Simulation summary

With r²SCAN, we obtain for a (01-12)-oriented surface of Ba7CaIr2O12 (barium calcium iridium oxide) (#155) (BaCa (out of Ba3Ca) termination above O and O, from the bulk band edges) (remark: The ionisation energy lies outside the usual range, so it may be wrong) an ionisation energy of 2.32 eV.

With r²SCAN, we obtain for a (100)-oriented surface of Pb2MoO5 (lead molybdenum oxide) (#12) (O termination above Mo, from the bulk band edges) an ionisation energy of 7.55 eV.

Calculations on the Cd4OS3(010) surface (#31) (Cd2S2 termination above CdO, from the bulk band edges) with r²SCAN yield an ionisation energy of 6.41 eV.

With r²SCAN, we obtain for the (10-2) surface of CuGeO3 (P21/c) (ending in O over CuGeO, from the bulk band edges) an ionisation energy of 6.68 eV.

With HSE06, we obtain for the (31-1) surface of Sr2Hf3O8 (C2/m) (ending in 2 O over Hf, from the bulk band edges) an ionisation energy of 7.30 eV.

Calculations on the (100) surface of Sr2CuInO3S (P4/nmm) (ending in Sr2CuInO3S over Sr2CuInO3S, from the bulk band edges) with HSE06 yield an ionisation energy of 3.91 eV.

With HSE06, we obtain for the (110) surface of In2GeSe (I-42d) (ending in In over GeSe, from the bulk band edges) an ionisation energy of 5.14 eV.

With r²SCAN, we obtain for the BF4In(001) surface (#62) (F termination above F and In, from the bulk band edges) an ionisation energy of 7.16 eV.

With r²SCAN, we obtain for the normal spinel Mg2O4Ti(111) surface (#227) (a half layer of Mg termination above 4 O, from the bulk band edges) an ionisation energy of 5.16 eV.

With HSE06, we obtain for the β-FeP4(010) surface (#15) (FeP2 termination above 2 P, from the bulk band edges) an ionisation energy of 5.67 eV.

Calculations on a (101)-oriented surface of AgCd2GaS4 (silver cadmium gallium sulfide) (#121) (a half layer of Ag termination above S, from the bulk band edges) with r²SCAN yield an ionisation energy of 6.01 eV.

With HSE06, we obtain for a (111)-oriented surface of PbSe (lead selenide) (#63) (PbSe termination above PbSe, from the bulk band edges) an ionisation energy of 5.01 eV.

With r²SCAN, we obtain for the B4MgO7(210) surface (#63) (O (out of B3O6) termination above BO, B2O3 (out of B3O6), Mg, BO3 (out of B3O6), BO, B3O5 (out of B3O6) and Mg, from the bulk band edges) an ionisation energy of 8.56 eV.

With r2SCAN+rVV10, we obtain for the SeTeZn2(11-3) surface (#8) (SeTeZn2 termination above SeTeZn2, from the bulk band edges) an ionisation energy of 5.49 eV.

Calculations on the O6PdSe2(001) surface (#14) (a half layer of O termination above a half layer of O and Se, from the bulk band edges) with r²SCAN yield an ionisation energy of 7.44 eV.

Calculations on the BaC2F2O6Pb2(01-12) surface (#166) (F termination above PbO and C, from the bulk band edges) with HSE06 yield an ionisation energy of 7.03 eV.

With r²SCAN, we obtain for the GeO4Zr(110) surface (#141) (2 O termination above ZrGe, from the bulk band edges) an ionisation energy of 8.38 eV.

With HSE06, we obtain for the (10-2) surface of Pb2CrF7 (P21/c) (ending in F over F, F and F, from the bulk band edges) an ionisation energy of 8.05 eV.

With r²SCAN, we obtain for the (010) surface of Ba3Ti2O7 (Fmm2) (ending in BaO over TiO2, from the bulk band edges) an ionisation energy of 3.35 eV.

Calculations on a (01-12)-oriented surface of K2SrNb6Cl18 (potassium strontium niobium chloride) (#148) (K termination above 2 Cl, from the bulk band edges) with HSE06 yield an ionisation energy of 4.96 eV.

With HSE06, we obtain for the S4SiSnSr(001) surface (#11) (Sn termination above S, from the bulk band edges) an ionisation energy of 5.57 eV.

With r²SCAN, we obtain for the LaO6ScTe(10-10) surface (#163) (Sc (out of ScTe) termination above 2 O, 2 O, Te (out of ScTe) and 2 O, from the bulk band edges) an ionisation energy of 6.14 eV.

With r2SCAN+rVV10, we obtain for a (20-1)-oriented surface of Hf2TiS6 (hafnium titanium sulfide) (#12) (3 S termination above Hf2Ti, from the bulk band edges) an ionisation energy of 6.43 eV.

Calculations on the AsS3Sc(103) surface (#62) (S termination above As, S, 2 S, S, ScS and ScAs, from the bulk band edges) with r2SCAN+rVV10 yield an ionisation energy of 5.86 eV.

With HSE06, we obtain for the O5SiSnSr(100) surface (#15) (O termination above O and SrSnSiO, from the bulk band edges) an ionisation energy of 7.69 eV.

Calculations on a (110)-oriented surface of Ag2SnTe3 (silver tin telluride) (#36) (AgSnTe2 termination above Ag2Te2, from the bulk band edges) with HSE06 yield an ionisation energy of 5.25 eV.

Calculations on a (001)-oriented surface of La15GdO24 (lanthanum gadolinium oxide) (#5) (La3GdO6 termination above LaO2, from the bulk band edges) with r²SCAN yield an ionisation energy of 4.50 eV.

With HSE06, we obtain for the AsBi3Te3(101) surface (#11) (Bi termination above AsTe3, from the bulk band edges) an ionisation energy of 4.82 eV.

With r2SCAN+rVV10, we obtain for the C21H13CdNO4(100) surface (#2) (H (out of C2H) termination above 2 C (out of C2H) and C2OH, from the bulk band edges) an ionisation energy of 6.27 eV.

Calculations on the stillwellite-type BBaO5P(11-20) surface (2 O termination above 2 O, Ba2P2, 2 O, B, O, 2 O and 2 O, from the bulk band edges) with HSE06 yield an ionisation energy of 8.00 eV.

Calculations on the double perovskite CrMn2O6Sb(001) surface (Mn2O2 termination above 2 O, from the bulk band edges) with HSE06 yield an ionisation energy of 5.80 eV.

Calculations on the N2O6Pd(001) surface (#14) (O termination above O, from the bulk band edges) with HSE06 yield an ionisation energy of 8.17 eV.